First-principles data

At the r2SCAN meta-GGA level, the (110) facet of ScTiCu4Al2 (I4_1/amd, tetragonal) (slab thickness = 4.3 Å) shows a work function of 4.05 eV.